RPBE gives Ru-site Si at the commensurate RuAl(110)/TaN(0001) heterointerface, with TaN in the WC structure type and Ta-terminated (solute coverage 1 atom per 1.51 nm², 6:10 coincidence cell, 24.7° rotation, TaN strained 1.6% and -0.5%) (remark: not checked against measurements; an idealized interface, with no sites tried inside the TaN; a lower, rearranged form isn't counted) a segregation energy from a substitutional site in bulk RuAl (negative if bound) (most stable site) of -0.33 eV.

rev-vdW-DF2 on r2SCAN+rVV10 geometries gives the reaction Hf-N + H2O → Hf-OH + H-N of one molecule with one Hf-N bond in Hf2Si2O5N2 in the amorphous state (at one 2.08 Å bond picked for a low transition state and for a low product, with the attacked Hf bonded to 3 N and 2 O, and the leaving N to 1 Si and 2 Hf at angles of 97° and 117° to the bond) (remark: barely checked against measurements; a learned potential made the glass; other bonds change too; probably about 0.2 eV too low, to judge by coupled cluster on molecules; the search is unsure in glasses with a metal; the attacked bond doesn't fully break) a transition-state energy (relative to the free gas and the empty glass) of -0.56 eV.

r2SCAN+rVV10 gives the reaction RuO4 → RuO3* + O* (dissociative adsorption) on bare TiN(100) (1.16 nm² cell) (remark: not checked against measurements) a reaction energy (from the separated reactants to the product, at the best site found) of -7.96 eV.

transition-state theory on optB88-vdW//r2SCAN+rVV10 (no better than guessing on published processes) gives the initial uptake of (diisopropylamino)silane with no inhibitor on bare Ru(0001) surface relative to amorphous SiO2 with 4.1 OH nm⁻² (precursor pressure at the surface 10 Pa) (remark: r2SCAN+rVV10 missed its lab check on sticking probabilities; first steps on ideal surfaces, not a film's selectivity; one patch of a glass that a learned potential made; the reference surface relaxed to a lower form; the slab has a lower form; this approach missed its lab check on selectivity; uptake on Ru(0001) may be too high) a log10 of the uptake rate on Ru(0001) over that on SiO2 (150 °C) of 0.0, a log10 of the uptake rate on Ru(0001) over that on SiO2 (250 °C) of 0.0 and a log10 of the uptake rate on Ru(0001) over that on SiO2 (350 °C) of 0.1.

HSE06 on r2SCAN+rVV10 geometries gives t-Hf0.5Zr0.5O2:Er (P42/nmc) with 6.25% Er on the cation sublattice and 1.56% charge-compensating V_O on the O sublattice (0 GPa, Hf15Zr15Er2O63 quasirandom supercell, single configuration) (remark: not checked against measurements; 4f levels left out) a theoretical band gap (counting any defect levels) of 5.80 eV.

DFT (r2SCAN) predicts that cubic SiC (3C, F-43m) with 6.25% of the carbon atoms replaced by arsenic (3.0×10²¹ cm⁻³) (periodic neutral impurities, r2SCAN lattice of the undoped host, spin-orbit coupling neglected) (remark: not checked against measurements) has a Fermi level above the conduction band edge (undoped host with as many electrons in rigid bands) of 0.960 eV and a density of states at the Fermi level (undoped host with as many electrons in rigid bands) of 5.6e+21 per eV per cm³.

optB88-vdW//r2SCAN+rVV10 predicts that the reaction MoOF4 → MoOF3* + F* (with one of the surface's OH pulled off it and onto the Mo) on amorphous Al2O3 with 7.2 OH per nm² (1.11 nm² cell) (remark: not checked against measurements; one patch of a glass that a learned potential made; the slab has a lower form) has a reaction energy (from the separated reactants to the adsorbed products) of -2.06 eV.

RPBE//r2SCAN+rVV10 predicts that the reaction Sn* + 4 F* + 4 Sn(acac)2(g) → Sn vacancy + Sn(acac)4(g) + 4 SnF(acac)(g) at a top Sn atom (originally bonded to 6 F) on (001)-oriented SnF4 surface (1.65 nm^2 surface supercell) (remark: r2SCAN+rVV10 missed its lab check on which materials etch) has an overall reaction energy per atom removed of 1.35 eV.

harmonic transition-state theory on rev-vdW-DF2 gives the reaction Ru(dmbd)(CO)3* → Ru(CH3C(CH2)C(CH2)CH2)(CO)3* + H* on Ru(10-15) (dmbd: 2,3-dimethylbutadiene) (remark: this method missed its lab check on barriers; it probably has a faster way to split; only an estimate, as no saddle converged) a log10 of the forward rate constant in s⁻¹ (200 °C) of 9.9, a log10 of the forward rate constant in s⁻¹ (300 °C) of 10.5, a log10 of the forward rate constant in s⁻¹ (400 °C) of 11.0, a log10 of the backward rate constant in s⁻¹ (300 °C, per site at unit coverages) of -0.5 and a log10 of the reaction probability per collision from the gas (300 °C) of 0.0.

PBEsol ΔSCF on r2SCAN+rVV10 geometries gives a C atom (in a molecule with no bond to the surface; bonded to 2 H, N and C) of intact adsorbed (3-aminopropyl)triethoxysilane on CH3-functionalized a-SiO2 with 4.1 Si-CH3 sites per nm² (surface coverage 0.69 nm⁻²) (remark: not checked against measurements; one small patch, and a learned potential made the glass) a core-level C 1s binding-energy shift (relative to C bonded to 2 H, N and C in gaseous APTES) of -1.05 eV.

rev-vdW-DF2 predicts that gaseous Ag(C8H23Si3)(C11H20N2) (C8H23Si3 has SMILES CC[Si-]([Si](C)(C)C)[Si](C)(C)C, C11H20N2 has SMILES CC(C)(C)n1[c-][n+](C(C)(C)C)cc1) (from the crystal with space group P-1, 2 formula units per primitive cell) has a dipole moment of 9.31 D, a lowest harmonic wavenumber of 7 cm-1, a mean Ag-C bond length of 2.157 Å and a mean Ag-Si bond length of 2.402 Å.

DFT (r2SCAN) gives the point defect H_i in ZrC in Fm-3m, cubic (lowest-energy site, H coordinated by 1 C) a vibrational energy ħω of H in the fixed host (lowest of three modes) of 155 meV, a vibrational energy ħω of H in the fixed host (middle of three modes) of 155 meV and a vibrational energy ħω of H in the fixed host (highest of three modes) of 293 meV.